Calculations on LuAu2ScO4 (P2/m) with DD-r2SCANH with spin-orbit coupling yield a minimum direct energy gap less the fundamental gap with the dielectric-dependent hybrid DD-r²SCANH of 0.00 eV.